{"formula": "BaInGaF6", "sg": "P3m1", "case": "Ba on In's site", "xc": "r²SCAN with HSE06 band edges", "zero-phonon line for hole capture in charge state 0 [eV]": 3.23, "structural relaxation energy after a defect of charge 0 captures a hole [eV]": 2.44, "average phonon energy for hole capture in charge state 0 [meV]": 40, "lower bound on the Huang–Rhys factor S for hole capture in charge state 0": 60.3, "classical hole capture barrier (q = 0) [eV]": 0.07}
{"formula": "Lu2Si2O7", "sg": "C2/m", "case": "Si vacancy, in the growth that favours it most", "xc": "r²SCAN with HSE06 band edges", "formation energy for EF in the middle of the band gap [eV]": 6.19}
{"formula": "Mg3WN4", "sg": "Pmn21", "case": "N on W's site", "xc": "r²SCAN with HSE06 band edges", "zero-phonon line for hole capture in charge state -1 [eV]": 2.61, "structural relaxation energy after a defect of charge -1 captures a hole [eV]": 0.75, "average phonon energy for hole capture in charge state -1 [meV]": 60, "lower bound on the Huang–Rhys factor S for hole capture in charge state -1": 12.4, "classical hole capture barrier (q = -1) [eV]": 1.16, "Eem (radiative h⁺ capture, initial charge -1) [eV]": 1.87}
{"formula": "BaSrPtZn", "sg": "R3m, no. 160", "xc": "r²SCAN+rVV10", "monolayer thickness excluding van der Waals radii [Å]": 3.99, "monolayer strain on release from the crystal [%]": 0.4, "center-to-center distance between adjacent layers in the bulk [Å]": 8.07, "minimum interlayer atom–atom distance [Å]": 4.74}
{"formula": "Sr2V0.733Ir0.267O4", "sg": "I4/mmm, no. 139", "case": "randomly mixed alloy", "xc": "r²SCAN+U", "remark": "One of its two starts of the spins gave no result, and may have been far lower, so its energies are only upper limits", "ΔH_mix [meV/atom]": -13.3, "interaction parameter Ω [eV per shared site]": -0.476, "net spin magnetization [μB per atom]": 0.07, "theoretical density [g/cm3]": 5.84, "V/V_Vegard − 1 [%]": -1.1}
{"formula": "palladium sulfate", "sg": "C2/c, no. 15", "case": "cobalt at the palladium position (Co_{Pd}), defect formation energy minimized over growth conditions", "xc": "r²SCAN with HSE06 band edges", "remark": "further charges may be stable", "charge-state 0 formation energy (EF at the VB maximum) [eV]": 0.53, "charge-state -1 formation energy (EF at the VB maximum) [eV]": 4.47}
{"formula": "BaSiN2", "sg": "Cmce, no. 64", "case": "silicon vacancy defect (Vac_{Si})", "xc": "HSE06 hybrid DFT", "E(3-/4-) - E_VBM [eV]": 2.14, "E_CBM - E(3-/4-) [eV]": 1.98}
{"formula": "PaOBrCl", "sg": "R3m, no. 160", "xc": "HSE06 hybrid DFT", "computed monolayer band gap [eV]": 2.13}